## cobalt monosilicide (P2₁3), slip on (001) with slip vector [010], cut between adjacent atomic planes with a spacing of 1.28 Å
RPBE on r2SCAN geometries results
remark: not checked against measurements
unstable stacking fault energy (relaxed only along the normal): 1565 mJ/m²

## CoSi2 (Fm-3m), slip by [100] on (001), between atomic planes 1.29 Å apart, under 3% compressive strain along the plane's normal, counting the work against that constant stress
LDA on r2SCAN geometries results
remark: not checked against measurements
unstable stacking fault energy (relaxed only along the normal): 2339 mJ/m²

## cadmium monosulfide (P6₃mc), 1/3[1̄1̄23](112̄2) slip, cut between adjacent atomic planes with a spacing of 1.34 Å
HSE06 on r2SCAN geometries results
remark: not checked against measurements
unstable stacking fault energy (relaxed only along the normal): 923 mJ/m²

## BeSe (F-43m), slip by 1/2[1-10] on (111), in the glide set
LDA on r2SCAN geometries results
remark: not checked against measurements
unstable stacking fault energy (relaxed only along the normal): 3554 mJ/m²

## rhodium aluminide (Pm3̄m), slip on (110) with slip vector [001]
LDA on r2SCAN geometries results
remark: not checked against measurements
unstable stacking fault energy (relaxed only along the normal): 1550 mJ/m²

## GaNi₃ (Pm3̄m), 1/2[11̄0](111) slip, cut between adjacent atomic planes with a spacing of 2.04 Å
r²SCAN results
remark: not checked against measurements
unstable stacking fault energy (relaxed only along the normal): 790 mJ/m²
fraction of the slip at the energy's maximum (relaxed only along the normal): 0.53
greatest restoring stress (relaxed only along the normal): 9.55 GPa
fault energy after the whole slip (relaxed only along the normal): 169 mJ/m²

## zinc monoselenide (F4̄3m), 1/6[112̄](111) slip, glide set, ε_zz = −3% with z normal to the slip plane, energies as enthalpies at the resulting constant σ_zz
LDA on r2SCAN geometries results
remark: not checked against measurements
unstable stacking fault energy (relaxed only along the normal): 934 mJ/m²
fault energy after the whole slip (relaxed only along the normal): 32.9 mJ/m²

## gallium(III) antimonide (F4̄3m), 1/2[11̄0](111) slip, shuffle plane, p-type with a carrier density of 10×10²⁰ cm⁻³
PBEsol on r2SCAN geometries results
remark: not checked against measurements
unstable stacking fault energy (also relaxed sideways): 791 mJ/m²

## niobium monoarsenide (I4₁md), slip on (010) with slip vector [100], cut between adjacent atomic planes with a spacing of 1.73 Å
PBEsol on r2SCAN geometries results
remark: not checked against measurements
unstable stacking fault energy (relaxed only along the normal): 2452 mJ/m²

## aluminium arsenide (F4̄3m), 1/6[112̄](111) slip, glide set, ε_zz = −3% with z normal to the slip plane, energies as enthalpies at the resulting constant σ_zz
r²SCAN results
remark: not checked against measurements
unstable stacking fault energy (relaxed only along the normal): 1463 mJ/m²
fraction of the slip at the energy's maximum (relaxed only along the normal): 0.5
greatest restoring stress (relaxed only along the normal): 20.50 GPa
fault energy after the whole slip (relaxed only along the normal): 40.2 mJ/m²

## InP (F-43m), slip by 1/2[1-10] on (111), in the shuffle set, under 2% tensile biaxial strain in the plane
PBEsol on r2SCAN geometries results
remark: not checked against measurements
unstable stacking fault energy (also relaxed sideways): 840 mJ/m²

## carborundum (P6₃mc), 1/3[1̄100](0001) slip, 4H crystal, shear across the narrowly spaced glide-set layers, 3% shortening along the plane normal, stress kept at that value and its work included in the energy
LDA on r2SCAN geometries results
remark: not checked against measurements
unstable stacking fault energy (relaxed only along the normal): 3339 mJ/m²
fault energy after the whole slip (relaxed only along the normal): 25.3 mJ/m²

## NbP (I41md), slip by [100] on (010), between atomic planes 1.67 Å apart
r²SCAN results
remark: not checked against measurements
unstable stacking fault energy (also relaxed sideways): 2201 mJ/m²
fraction of the slip at the energy's maximum (also relaxed sideways): 0.42

## molybdenum (Im3̄m), 1/2[11̄1](110) slip, ε_zz = −3% (z ∥ plane normal), enthalpy at the corresponding fixed σ_zz
PBEsol on r2SCAN geometries results
remark: not checked against measurements
unstable stacking fault energy (relaxed only along the normal): 1709 mJ/m²

## SnAu (P6₃/mmc), 1/3[21̄1̄0](011̄1) slip, cut between adjacent atomic planes with a spacing of 1.30 Å
RPBE on r2SCAN geometries results
remark: not checked against measurements
unstable stacking fault energy (relaxed only along the normal): 521 mJ/m²

## AuCu₃ (Pm3̄m), 1/2[11̄0](111) slip, interlayer gap 2.12 Å at the cut, equibiaxial tensile strain of 2% within the slip plane
r²SCAN results
remark: not checked against measurements
unstable stacking fault energy (also relaxed sideways): 322 mJ/m²
fraction of the slip at the energy's maximum (also relaxed sideways): 0.73

## platinum (Fm3̄m), 1/6[112̄](111) slip, on the plane adjacent to an intrinsic stacking fault (twinning path)
LDA on r2SCAN geometries results
remark: not checked against measurements
unstable stacking fault energy (relaxed only along the normal, relative to the perfect crystal): 453 mJ/m²
fault energy after the whole slip (relaxed only along the normal, relative to the perfect crystal): 338 mJ/m²

## titanium monosilicide (Pnma), slip on (010) with slip vector [100], 1.82 Å separation of the atomic planes across the slip cut, lattice constants a > c > b
r²SCAN results
remark: not checked against measurements; this method probably overstates the magnetism
unstable stacking fault energy (relaxed only along the normal): 2349 mJ/m²
fraction of the slip at the energy's maximum (relaxed only along the normal): 0.28
greatest restoring stress (relaxed only along the normal): 24.64 GPa

## tantalum monophosphide (I4₁md), slip on (001) with slip vector [11̄0], cut between adjacent atomic planes with a spacing of 1.90 Å
PBEsol on r2SCAN geometries results
remark: not checked against measurements
unstable stacking fault energy (relaxed only along the normal): 1919 mJ/m²

## ruthenium monoaluminide (Pm3̄m), 1/2[11̄1](110) slip, biaxially stretched by 2% in the plane
LDA on r2SCAN geometries results
remark: not checked against measurements
unstable stacking fault energy (also relaxed sideways): 1009 mJ/m²

## gallium mononitride (P6₃mc), 1/3[1̄21̄0](101̄0) slip, for the 1.84 Å interplanar gap, with 2×10²⁰ conduction electrons per cubic centimetre
PBEsol on r2SCAN geometries results
remark: not checked against measurements
unstable stacking fault energy (relaxed only along the normal): 2352 mJ/m²

## zirconium (P6₃/mmc), 1/3[1̄21̄0](101̄0) slip, 3% out-of-plane tensile strain, with work against the resulting constant stress counted in the energy
PBEsol on r2SCAN geometries results
remark: not checked against measurements
unstable stacking fault energy (relaxed only along the normal): 135 mJ/m²

## aluminum monophosphide (F4̄3m), 1/6[112̄](111) slip, glide-set slip
PBEsol on r2SCAN geometries results
remark: not checked against measurements
unstable stacking fault energy (relaxed only along the normal): 1424 mJ/m²
fault energy after the whole slip (relaxed only along the normal): 11.1 mJ/m²

## boron nitride (P6₃mc), 1/3[1̄1̄23](112̄2) slip, cut between adjacent atomic planes with a spacing of 0.82 Å
HSE06 on r2SCAN geometries results
remark: not checked against measurements
unstable stacking fault energy (relaxed only along the normal): 7346 mJ/m²

## TiAl3 (I4/mmm), slip by [100] on (010), between atomic planes 1.91 Å apart
r²SCAN results
remark: not checked against measurements; this method probably overstates the magnetism
unstable stacking fault energy (relaxed only along the normal): 2317 mJ/m²
fraction of the slip at the energy's maximum (relaxed only along the normal): 0.5
greatest restoring stress (relaxed only along the normal): 22.40 GPa

## VSi2 (P6222), slip by [0001] on (01-10), between atomic planes 0.64 Å apart
PBEsol on r2SCAN geometries results
remark: not checked against measurements
unstable stacking fault energy (relaxed only along the normal): 3232 mJ/m²

## elemental magnesium (P6₃/mmc), 1/3[1̄21̄0](101̄0) slip
LDA on r2SCAN geometries results
remark: not checked against measurements
unstable stacking fault energy (relaxed only along the normal): 220 mJ/m²

## elemental silicon (Fd3̄m), 1/2[11̄0](111) slip, shuffle plane, p-type with a carrier density of 10×10²⁰ cm⁻³
PBEsol on r2SCAN geometries results
remark: not checked against measurements
unstable stacking fault energy (relaxed only along the normal): 1403 mJ/m²

## gallium monoarsenide (P6₃mc), slip on (101̄0) with slip vector [0001], cut between adjacent atomic planes with a spacing of 2.31 Å
PBEsol on r2SCAN geometries results
remark: not checked against measurements; the true top may lie between two points
unstable stacking fault energy (relaxed only along the normal): 1298 mJ/m²

## CdTe (F-43m), slip by 1/2[1-10] on (111), in the shuffle set, under 2% tensile biaxial strain in the plane
HSE06 on r2SCAN geometries results
remark: not checked against measurements
unstable stacking fault energy (also relaxed sideways): 473 mJ/m²

## tricopper germanide (Pmmn), slip on (001) with slip vector [010], 1.48 Å separation of the atomic planes across the slip cut, lattice constants a > c > b
RPBE on r2SCAN geometries results
remark: not checked against measurements; the true top may lie between two points
unstable stacking fault energy (also relaxed sideways): 624 mJ/m²

## copper (Fm3̄m), 1/6[112̄](111) slip, biaxially compressed by 2% in the plane
PBEsol on r2SCAN geometries results
remark: not checked against measurements
unstable stacking fault energy (relaxed only along the normal): 173 mJ/m²
fault energy after the whole slip (relaxed only along the normal): 40.4 mJ/m²